## ordered Mg₀.₅Zn₀.₅O (R3̄m), negative charge carriers (e⁻)
r²SCAN+SOC results
Seebeck coefficient at 900 K (doping 1e+18 per cm³): -483 μV/K
Seebeck coefficient at 900 K (doping 1e+19 per cm³): -288 μV/K
Seebeck coefficient at 900 K (doping 1e+20 per cm³): -118 μV/K

## InScS₃ (P2₁/m), negative charge carriers (e⁻)
r²SCAN+SOC results
Seebeck coefficient at 900 K (doping 1e+18 per cm³): -745 μV/K
Seebeck coefficient at 900 K (doping 1e+19 per cm³): -546 μV/K
Seebeck coefficient at 900 K (doping 1e+20 per cm³): -349 μV/K
Seebeck coefficient at 900 K (doping 1e+21 per cm³): -162 μV/K

## Rb₃TaO₈ (I4̄2m), valence-band holes
r²SCAN+SOC results
remark: The holes are so heavy that they may hop rather than move in bands, which the calculation assumes
Seebeck coefficient at 900 K (doping 1e+18 per cm³): 829 μV/K
Seebeck coefficient at 900 K (doping 1e+19 per cm³): 631 μV/K
Seebeck coefficient at 900 K (doping 1e+20 per cm³): 432 μV/K
Seebeck coefficient at 900 K (doping 1e+21 per cm³): 233 μV/K

## MoNa₃O₃F₃ (R3), negative charge carriers (e⁻)
r²SCAN+SOC results
Seebeck coefficient at 900 K (doping 1e+18 per cm³): -772 μV/K
Seebeck coefficient at 900 K (doping 1e+19 per cm³): -574 μV/K
Seebeck coefficient at 900 K (doping 1e+20 per cm³): -376 μV/K
Seebeck coefficient at 900 K (doping 1e+21 per cm³): -180 μV/K

## Sn₂ZnBeAs₄ (I4̄2m), negative charge carriers (e⁻)
HSE06+SOC results
Seebeck coefficient at 900 K (doping 1e+18 per cm³): -452 μV/K
Seebeck coefficient at 900 K (doping 1e+19 per cm³): -289 μV/K
Seebeck coefficient at 900 K (doping 1e+20 per cm³): -138 μV/K

## ScBiTeO₆ (P3̄1c), negative charge carriers (e⁻)
r²SCAN+SOC results
Seebeck coefficient at 900 K (doping 1e+18 per cm³): -657 μV/K
Seebeck coefficient at 900 K (doping 1e+19 per cm³): -460 μV/K
Seebeck coefficient at 900 K (doping 1e+20 per cm³): -276 μV/K
Seebeck coefficient at 900 K (doping 1e+21 per cm³): -124 μV/K

## AuCoSe₂ (R3̄m), valence-band holes
HSE06+SOC results
Seebeck coefficient at 900 K (doping 1e+18 per cm³): -64 μV/K
Seebeck coefficient at 900 K (doping 1e+19 per cm³): 66 μV/K
Seebeck coefficient at 900 K (doping 1e+20 per cm³): 155 μV/K

## GaCuOS (P2₁/c), negative charge carriers (e⁻)
HSE06+SOC results
Seebeck coefficient at 900 K (doping 1e+18 per cm³): -454 μV/K
Seebeck coefficient at 900 K (doping 1e+19 per cm³): -262 μV/K
Seebeck coefficient at 900 K (doping 1e+20 per cm³): -103 μV/K

## Y₂O₂CN₂ (P3̄m1), valence-band holes
r²SCAN+SOC results
Seebeck coefficient at 900 K (doping 1e+18 per cm³): 843 μV/K
Seebeck coefficient at 900 K (doping 1e+19 per cm³): 645 μV/K
Seebeck coefficient at 900 K (doping 1e+20 per cm³): 446 μV/K
Seebeck coefficient at 900 K (doping 1e+21 per cm³): 248 μV/K

## Ac₂O₃ (P3̄m1), valence-band holes
HSE06+SOC results
Seebeck coefficient at 900 K (doping 1e+18 per cm³): 845 μV/K
Seebeck coefficient at 900 K (doping 1e+19 per cm³): 647 μV/K
Seebeck coefficient at 900 K (doping 1e+20 per cm³): 448 μV/K
Seebeck coefficient at 900 K (doping 1e+21 per cm³): 251 μV/K

## Ge(PO4)F (Pnma), holes
r²SCAN+SOC results
Seebeck coefficient at 900 K (doping 1e+18 per cm³): 819 μV/K
Seebeck coefficient at 900 K (doping 1e+19 per cm³): 621 μV/K
Seebeck coefficient at 900 K (doping 1e+20 per cm³): 422 μV/K
Seebeck coefficient at 900 K (doping 1e+21 per cm³): 221 μV/K

## MoW₂Te₄Se₂ (P3m1), valence-band holes
r²SCAN+SOC results
remark: The undoped crystal's own electrons and holes change the coefficient by 10 μV/K or more up to 10¹⁸ per cm³ at 300 K, up to 10¹⁹ at 600 K and up to 10²⁰ at 900 K, and the second set's often at heavier doping and lower temperature too. Those values, of which some even have their sign reversed, hang on the gap, and on giving electrons and holes the same relaxation time. r2SCAN usually makes a gap too narrow. HSE06 gives these bands a gap of 0.38 eV
Seebeck coefficient at 900 K (doping 1e+18 per cm³): -93 μV/K
Seebeck coefficient at 900 K (doping 1e+19 per cm³): -49 μV/K
Seebeck coefficient at 900 K (doping 1e+20 per cm³): 130 μV/K
Seebeck coefficient at 900 K (doping 1e+21 per cm³): 111 μV/K

## ordered Ba₀.₅Sr₀.₂₅Ca₀.₂₅Te (P2/m), negative charge carriers (e⁻)
r²SCAN+SOC results
Seebeck coefficient at 900 K (doping 1e+18 per cm³): -633 μV/K
Seebeck coefficient at 900 K (doping 1e+19 per cm³): -435 μV/K
Seebeck coefficient at 900 K (doping 1e+20 per cm³): -243 μV/K
Seebeck coefficient at 900 K (doping 1e+21 per cm³): -88 μV/K

## ordered In₀.₅Al₀.₅Sb (R3m), valence-band holes
HSE06+SOC results
Seebeck coefficient at 900 K (doping 1e+18 per cm³): 531 μV/K
Seebeck coefficient at 900 K (doping 1e+19 per cm³): 355 μV/K
Seebeck coefficient at 900 K (doping 1e+20 per cm³): 188 μV/K

## PdSe₂O₅ (C2/c), valence-band holes
r²SCAN+SOC results
remark: The undoped crystal's own electrons and holes change the coefficient by 10 μV/K or more up to 10¹⁸ per cm³ at 900 K, and the second set's often at heavier doping and lower temperature too. Those values hang on the gap, and on giving electrons and holes the same relaxation time. r2SCAN usually makes a gap too narrow. HSE06 gives these bands a gap of 2.84 eV
Seebeck coefficient at 900 K (doping 1e+18 per cm³): 489 μV/K
Seebeck coefficient at 900 K (doping 1e+19 per cm³): 576 μV/K
Seebeck coefficient at 900 K (doping 1e+20 per cm³): 382 μV/K
Seebeck coefficient at 900 K (doping 1e+21 per cm³): 179 μV/K

## IrNdSi₃ (I4mm), valence-band holes
r²SCAN+SOC results
remark: The undoped crystal's own electrons and holes change the coefficient by 10 μV/K or more up to 10²¹ per cm³ at 300 K, up to 10²¹ at 600 K and up to 10²¹ at 900 K, and the second set's often at heavier doping and lower temperature too. Those values hang on the overlap, and on giving electrons and holes the same relaxation time. In the DFT code and without spin-orbit coupling, HSE06 gives these bands no gap
Seebeck coefficient at 900 K (doping 1e+18 per cm³): 5 μV/K
Seebeck coefficient at 900 K (doping 1e+19 per cm³): 5 μV/K
Seebeck coefficient at 900 K (doping 1e+20 per cm³): 6 μV/K
Seebeck coefficient at 900 K (doping 1e+21 per cm³): 7 μV/K

## CaTe₂F₁₀ (C2/c), negative charge carriers (e⁻)
HSE06+SOC results
Seebeck coefficient at 900 K (doping 1e+18 per cm³): -754 μV/K
Seebeck coefficient at 900 K (doping 1e+19 per cm³): -556 μV/K
Seebeck coefficient at 900 K (doping 1e+20 per cm³): -358 μV/K
Seebeck coefficient at 900 K (doping 1e+21 per cm³): -164 μV/K

## CdSiN₂ (Pna2₁), valence-band holes
r²SCAN+SOC results
Seebeck coefficient at 900 K (doping 1e+18 per cm³): 758 μV/K
Seebeck coefficient at 900 K (doping 1e+19 per cm³): 559 μV/K
Seebeck coefficient at 900 K (doping 1e+20 per cm³): 362 μV/K
Seebeck coefficient at 900 K (doping 1e+21 per cm³): 175 μV/K

## LaAgSeS (R-3m), electrons
r²SCAN+SOC results
Seebeck coefficient at 900 K (doping 1e+18 per cm³): -621 μV/K
Seebeck coefficient at 900 K (doping 1e+19 per cm³): -425 μV/K
Seebeck coefficient at 900 K (doping 1e+20 per cm³): -243 μV/K
Seebeck coefficient at 900 K (doping 1e+21 per cm³): -118 μV/K

## Ga₃Sr₃SbSi₂O₁₄ (P321), valence-band holes
HSE06+SOC results
remark: The holes are so heavy that they may hop rather than move in bands, which the calculation assumes
Seebeck coefficient at 900 K (doping 1e+18 per cm³): 870 μV/K
Seebeck coefficient at 900 K (doping 1e+19 per cm³): 672 μV/K
Seebeck coefficient at 900 K (doping 1e+20 per cm³): 473 μV/K
Seebeck coefficient at 900 K (doping 1e+21 per cm³): 274 μV/K

## V₂SnCaO₈ (C2/m), valence-band holes
HSE06+SOC results
Seebeck coefficient at 900 K (doping 1e+18 per cm³): 773 μV/K
Seebeck coefficient at 900 K (doping 1e+19 per cm³): 574 μV/K
Seebeck coefficient at 900 K (doping 1e+20 per cm³): 378 μV/K
Seebeck coefficient at 900 K (doping 1e+21 per cm³): 191 μV/K

## SmO₂H₂Cl (Pnma), negative charge carriers (e⁻)
r²SCAN+SOC results
Seebeck coefficient at 900 K (doping 1e+18 per cm³): -647 μV/K
Seebeck coefficient at 900 K (doping 1e+19 per cm³): -449 μV/K
Seebeck coefficient at 900 K (doping 1e+20 per cm³): -256 μV/K
Seebeck coefficient at 900 K (doping 1e+21 per cm³): -98 μV/K

## Ga₇Ni₃ (Im3̄m), valence-band holes
HSE06+SOC results
Seebeck coefficient at 900 K (doping 1e+18 per cm³): -4 μV/K
Seebeck coefficient at 900 K (doping 1e+19 per cm³): -4 μV/K
Seebeck coefficient at 900 K (doping 1e+20 per cm³): -4 μV/K
Seebeck coefficient at 900 K (doping 1e+21 per cm³): -6 μV/K

## anti-bixbyite Be₃N₂, negative charge carriers (e⁻)
HSE06+SOC results
Seebeck coefficient at 900 K (doping 1e+18 per cm³): -578 μV/K
Seebeck coefficient at 900 K (doping 1e+19 per cm³): -381 μV/K
Seebeck coefficient at 900 K (doping 1e+20 per cm³): -196 μV/K

## BiCuZrS4 (Imma), holes
r²SCAN+SOC results
remark: The undoped crystal's own electrons and holes change the coefficient by 10 μV/K or more up to 10¹⁹ per cm³ at 600 K and up to 10²⁰ at 900 K, and the second set's often at heavier doping and lower temperature too. Those values, of which some even have their sign reversed, hang on the gap, and on giving electrons and holes the same relaxation time. r2SCAN usually makes a gap too narrow. HSE06 gives these bands a gap of 0.87 eV
Seebeck coefficient at 900 K (doping 1e+18 per cm³): -89 μV/K
Seebeck coefficient at 900 K (doping 1e+19 per cm³): 89 μV/K
Seebeck coefficient at 900 K (doping 1e+20 per cm³): 269 μV/K
Seebeck coefficient at 900 K (doping 1e+21 per cm³): 118 μV/K

## Cd2(SO4)(OH)2 (C2/c), electrons
r²SCAN+SOC results
Seebeck coefficient at 900 K (doping 1e+18 per cm³): -527 μV/K
Seebeck coefficient at 900 K (doping 1e+19 per cm³): -331 μV/K
Seebeck coefficient at 900 K (doping 1e+20 per cm³): -150 μV/K

## NaTa3N5 (Cmcm), electrons
HSE06+SOC results
Seebeck coefficient at 900 K (doping 1e+18 per cm³): 9 μV/K
Seebeck coefficient at 900 K (doping 1e+19 per cm³): 9 μV/K
Seebeck coefficient at 900 K (doping 1e+20 per cm³): 10 μV/K
Seebeck coefficient at 900 K (doping 1e+21 per cm³): 17 μV/K

## SrSi₂O₅ (Cmce), valence-band holes
r²SCAN+SOC results
Seebeck coefficient at 900 K (doping 1e+18 per cm³): 773 μV/K
Seebeck coefficient at 900 K (doping 1e+19 per cm³): 575 μV/K
Seebeck coefficient at 900 K (doping 1e+20 per cm³): 377 μV/K
Seebeck coefficient at 900 K (doping 1e+21 per cm³): 187 μV/K

## monoclinic WNb₁₂O₃₃, valence-band holes
r²SCAN+SOC results
remark: The holes are so heavy that they may hop rather than move in bands, which the calculation assumes
Seebeck coefficient at 900 K (doping 1e+18 per cm³): 818 μV/K
Seebeck coefficient at 900 K (doping 1e+19 per cm³): 620 μV/K
Seebeck coefficient at 900 K (doping 1e+20 per cm³): 422 μV/K
Seebeck coefficient at 900 K (doping 1e+21 per cm³): 229 μV/K

## pyrochlore Hf₂La₂O₇, valence-band holes
HSE06+SOC results
Seebeck coefficient at 900 K (doping 1e+18 per cm³): 778 μV/K
Seebeck coefficient at 900 K (doping 1e+19 per cm³): 580 μV/K
Seebeck coefficient at 900 K (doping 1e+20 per cm³): 384 μV/K
Seebeck coefficient at 900 K (doping 1e+21 per cm³): 196 μV/K

## Mg₂BaLi₂Si₂ (R3̄m), negative charge carriers (e⁻)
HSE06+SOC results
Seebeck coefficient at 900 K (doping 1e+18 per cm³): -37 μV/K
Seebeck coefficient at 900 K (doping 1e+19 per cm³): -45 μV/K
Seebeck coefficient at 900 K (doping 1e+20 per cm³): -103 μV/K
Seebeck coefficient at 900 K (doping 1e+21 per cm³): -82 μV/K

## ordered ZnTe₀.₅Se₀.₅ (P4̄m2), negative charge carriers (e⁻)
r²SCAN+SOC results
Seebeck coefficient at 900 K (doping 1e+18 per cm³): -388 μV/K
Seebeck coefficient at 900 K (doping 1e+19 per cm³): -203 μV/K
Seebeck coefficient at 900 K (doping 1e+20 per cm³): -94 μV/K